DFT results

Crystal, Case, Functional, Remark, Result
underdense amorphous InGaZnO4 of density 5.53 g/cm³, "Ga atom (with a share of the trapped electrons; neighbours O at 1.88, 1.91 and 1.93 Å; nearest metal In at 2.62 Å; 3.0 Å from the defect) at interstitial H (charge -1; as a hydroxyl; nearest metals Ga at 2.6 Å, Ga at 2.7 Å, Zn at 2.8 Å, In at 2.9 Å and In at 3.0 Å)", LAK ΔSCF on r2SCAN geometries, "not checked against measurements; a learned potential made the glass; metals trap two of the electrons, and in HSE06 such forms are almost never as stable as charge +1; includes a lasting rearrangement of the glass; without the cell's charged background, about 0.2 eV higher per unit of positive charge", Ga 2p XPS binding energy shift vs. the mean over Ga atoms in the defect-free film -0.31 eV
amorphous 1:3:6 indium-gallium-zinc oxide, "Ga atom (with a share of the trapped electrons; neighbours O at 1.84, 1.86 and 1.89 Å; nearest metal Ga at 2.74 Å; 1.43 Å from the defect) at an O vacancy (charge 0; the missing O was bonded to 2 Ga and 2 Zn; nearest metals Ga at 1.4 Å, Ga at 1.6 Å, Zn at 2.1 Å, Zn at 2.5 Å and Zn at 3.3 Å)", LAK ΔSCF on r2SCAN geometries, not checked against measurements; a learned potential made the glass, Ga 2p XPS binding energy shift vs. the mean over Ga atoms in the defect-free film -0.64 eV
amorphous indium gallium oxide with an atomic In:Ga ratio of 1:2, "Ga atom (neighbours O at 1.84, 1.85 and 1.87 Å; H at 1.56 Å; nearest metal Ga at 2.96 Å; 1.56 Å from the defect) at an O vacancy holding two H (charge 0; as two H on metals; the missing O was bonded to 4 Ga; nearest metals Ga at 1.6 Å, Ga at 2.1 Å, Ga at 2.3 Å, Ga at 2.3 Å and Ga at 3.2 Å)", r2SCAN ΔSCF, not checked against measurements; a learned potential made the glass, Ga 2p XPS binding energy shift vs. the mean over Ga atoms in the defect-free film -0.14 eV
Ga2O3 with an amorphous structure, "Ga atom (neighbours O at 1.85, 1.85 and 1.92 Å; H at 1.54 Å; nearest metal Ga at 2.97 Å; 1.54 Å from the defect) at interstitial H (charge -1; as H on metal; nearest metals Ga at 1.5 Å, Ga at 2.7 Å, Ga at 2.9 Å, Ga at 3.1 Å and Ga at 3.4 Å)", r2SCAN ΔSCF, "not checked against measurements; a learned potential made the glass; usually not the lowest form at this charge; without the cell's charged background, about 0.2 eV higher per unit of positive charge", Ga 2p XPS binding energy shift vs. the mean over Ga atoms in the defect-free film -0.39 eV
gallium nitride (GaN), "As_N–O_N center, charge +1, atom: Ga with 2 N at 1.91 Å, 1 O at 2.02 Å and 1 As at 2.25 Å, 2.0 Å from the defect", HSE06 ΔSCF on r2SCAN geometries, "such values missed their lab check, which had only other elements", Ga 2p binding energy shift with respect to the pristine bulk 0.78 eV
amorphous 1:4:1 indium-gallium-zinc oxide, "Ga atom (neighbours O at 1.83, 1.83, 1.85 and 1.91 Å; nearest metal In at 3.00 Å; 2.47 Å from the defect) at interstitial H (charge +1; as a hydroxyl; nearest metals Ga at 2.3 Å, Zn at 2.5 Å, Ga at 2.5 Å, Ga at 2.5 Å and Zn at 2.8 Å)", HSE06 ΔSCF on r2SCAN geometries, "not checked against measurements; a learned potential made the glass; without the cell's charged background, about 0.2 eV higher per unit of positive charge", Ga 2p XPS binding energy shift vs. the mean over Ga atoms in the defect-free film 0.05 eV
amorphous In-Ga-Zn oxide (In:Ga:Zn = 2:3:1), metal with a share of the trapped electrons at an O vacancy (charge 0), LAK ΔSCF on r2SCAN geometries, not checked against measurements; a learned potential made the glass, Ga 2p BE shift vs. the defect-free film's Ga mean (average of 7 Ga sites) -0.39 eV; lowest Ga 2p binding energy shift among 7 Ga sites with respect to the Ga average in the defect-free film -0.79 eV; ΔBE(Ga 2p) relative to the Ga mean in the defect-free film (max of 7 Ga sites) -0.05 eV; dispersion (1 s.d.) of gallium 2p core-level shifts among the 7 such sites occupied by gallium 0.30 eV
a-Al2O3/a-In3GaZn2O8 stack, Ga atom (bonded to 4 O at 1.79 to 1.89 Å; 2.5 Å from the defect's centre; 0.7 Å into the amorphous In3GaZn2O8 from the interface) at an O vacancy with added H (charge +3; 2.2 Å into the amorphous In3GaZn2O8 from the interface) in a stack, r2SCAN ΔSCF on HSE06 geometries, atoms' shifts narrowly missed their lab check; one small model of the interface; includes a wider rearrangement of the stack; atoms move off their sites; the passivant doesn't stay bonded at the defect, ΔEB(Ga 2p) referenced to the average line position inside the a-In3GaZn2O8 layer without the defect 0.25 eV
amorphous 1:2:1 indium-gallium-zinc oxide, "Ga atom (neighbours O at 1.79, 1.86, 1.86 and 1.90 Å; nearest metal In at 3.11 Å), melt-quench model no. 1, without defects", LAK ΔSCF on r2SCAN geometries, not checked against measurements; a learned potential made the glass, Ga 2p XPS binding energy shift vs. the mean over Ga atoms in the defect-free film 0.01 eV
amorphous 1:3:2 indium-gallium-zinc oxide, "Ga atom (with a share of the trapped electrons; neighbours O at 1.85, 1.91 and 1.99 Å; nearest metal Zn at 2.33 Å; 3.67 Å from the defect) at interstitial H (charge -1; as a hydroxyl; nearest metals Ga at 2.5 Å, Zn at 2.5 Å, Ga at 2.6 Å, In at 3.0 Å and Zn at 3.4 Å)", r2SCAN ΔSCF, "not checked against measurements; a learned potential made the glass; metals trap two of the electrons, and in HSE06 such forms are almost never as stable as charge +1; without the cell's charged background, about 0.2 eV higher per unit of positive charge", Ga 2p XPS binding energy shift vs. the mean over Ga atoms in the defect-free film -0.96 eV